Calculated properties

RuTi5 [P6_3/mmc, no. 194] was studied in r2SCAN, where its Ti 3d PDOS per atom integrated over occupied states equals 2.9, its occupied Ti 3d band center relative to the Fermi level equals -1.18 eV, its Ru 4d PDOS per atom integrated over occupied states equals 7.5 and its occupied Ru 4d band center relative to the Fermi level equals -2.72 eV. Br8Cs3KMn2 [P-3m1, no. 164] was studied in r²SCAN+U+rVV10, where its Br 4p PDOS per atom integrated over occupied states equals 5.7 and its DOS-weighted average of E − E_VBM over occupied Br 4p states equals -1.40 eV. Within r2SCAN, AuGaMgSc [F-43m, no. 216] is found to have a Sc 3d PDOS per atom integrated over occupied states of 2.1, an occupied Sc 3d band center relative to the Fermi level of -2.34 eV, an Au 5d PDOS per atom integrated over occupied states of 9.6, an occupied Au 5d band center relative to the Fermi level of -5.27 eV, a Ga 4s PDOS per atom integrated over occupied states of 1.5 and an occupied Ga 4s band center relative to the Fermi level of -6.63 eV. Within r2SCAN, C2RuSc2 [P4/mbm, no. 127] is found to have a Sc 3d PDOS per atom integrated over occupied states of 1.9, an occupied Sc 3d band center relative to the Fermi level of -3.28 eV, a Ru 4d PDOS per atom integrated over occupied states of 7.2, an occupied Ru 4d band center relative to the Fermi level of -2.95 eV, a C 2p PDOS per atom integrated over occupied states of 3.3 and an occupied C 2p band center relative to the Fermi level of -4.57 eV. CLu2Os2Si2 [C2/m, no. 12] was studied in r2SCAN, where its Lu 5d PDOS per atom integrated over occupied states equals 2.2, its occupied Lu 5d band center relative to the Fermi level equals -3.34 eV, its Lu 4f PDOS per atom integrated over occupied states equals 14, its occupied Lu 4f band center relative to the Fermi level equals -5.03 eV, its Os 5d PDOS per atom integrated over occupied states equals 6.9 and its occupied Os 5d band center relative to the Fermi level equals -3.68 eV. AgGa7La2 [P-4m2, no. 115] was studied in r2SCAN, where its Ga 4s PDOS per atom integrated over occupied states equals 1.0, its occupied Ga 4s band center relative to the Fermi level equals -7.10 eV, its Ga 4p PDOS per atom integrated over occupied states equals 2.1 and its occupied Ga 4p band center relative to the Fermi level equals -3.67 eV. Within r²SCAN+rVV10, K2Na(CO3)(HCO3)·2H2O [Pnma, no. 62] is found to have a K 3p PDOS per atom integrated over occupied states of 6.0, a DOS-weighted average of E − E_VBM over occupied K 3p states of -11.53 eV, a H 1s PDOS per atom integrated over occupied states of 0.4, a DOS-weighted average of E − E_VBM over occupied H 1s states of -7.27 eV, a C 2p PDOS per atom integrated over occupied states of 1.4 and a DOS-weighted average of E − E_VBM over occupied C 2p states of -5.71 eV. Within r2SCAN, AlB2-type Si2Th is found to have a Th 6d PDOS per atom integrated over occupied states of 2.8, an occupied Th 6d band center relative to the Fermi level of -3.09 eV, a Th 5f PDOS per atom integrated over occupied states of 0.6, an occupied Th 5f band center relative to the Fermi level of -1.42 eV, a Si 3p PDOS per atom integrated over occupied states of 2.7 and an occupied Si 3p band center relative to the Fermi level of -4.06 eV.